Calculated properties

At the r2SCAN on HSE06 geometries level, F(i)-N(C) in 4H-silicon carbide (4H polytype, charge +1, spin 1/2, on the quasi-cubic site of C, about Cs symmetry, nucleus: C with 4 Si at 1.88 to 1.92 Å, 3.12 Å from the atom with the most spin, mean of 2 alike) (remark: this charge is never the stable one; in a test radical the isotropic part was over 25% off the all-electron value) shows a ¹³C isotropic hyperfine parameter a_iso of 3.90 MHz and an anisotropic ¹³C HFC A_aniso (A∥ = A_iso + 2A_aniso) of 1.63 MHz. At the DD-PBE0 on HSE06 geometries level, H(i)-V(C) in cubic diamond (carbon) (charge 0, spin 3/2, about C3v symmetry, nucleus: C with 4 C at 1.49 to 1.55 Å, 1.49 Å from the atom with the most spin, mean of 6 alike) (remark: a state with opposed spins is lower; not HSE06's ground state) shows a ¹³C isotropic hyperfine parameter a_iso of -6.57 MHz, an anisotropic ¹³C HFC A_aniso (A∥ = A_iso + 2A_aniso) of 0.81 MHz and a Voronoi spin population of the atom of 0.003 electrons.